Computed values

Q: What does HSE06 band edges on the r2SCAN+rVV10 line-up give for a short-circuited W(110)/wurtzite Al0.67Sc0.33N(0001)/W(110) capacitor (8 cation planes thick, ordered alloy with zigzag chains of the rarer cation, bcc W strained to fit the film, abrupt single-domain model, with 1/3 N added for each outermost cation at its top interface, polarized away from the top interface) (remark: this method missed its lab check)?
A: The electron barrier height for polarization directed away from the interface is 1.58 eV, the electron Schottky barrier height with polarization pointing toward the interface is 1.83 eV, the hole barrier height for polarization directed away from the interface is 2.65 eV and the φBp at the interface where P points from the film into the electrode is 2.41 eV.